Computed values

[r2SCAN+rVV10] Ta4Nb4Ru in I4/mmm: magnetic moment per atom = 0.00 μ_B/atom
[r²SCAN] Y2Cu17(12-32) slab in No. 166: surface energy σ = 1.55 J/m^2
[r2SCAN, of the electrons alone, at long wavelengths] wolframite InTaO4: refractive index n = 2.120, birefringence δ = 0.079
[r2SCAN+rVV10] Ga2Si2O7 in No. 14: calculated minimum direct band gap = 4.66 eV
[r²SCAN] Y6SbS4 in No. 12: volume = 24.2 Å³ per atom
[r²SCAN] Y4Ga3Si in Pmm2: volume = 23.3 Å³ per atom
[r2SCANh] Ag4In3Sb(SeO4)8 in C2/m: volume = 14.8 Å³ per atom
[r2SCAN+rVV10] B2CS in No. 122: volume = 8.8 Å³ per atom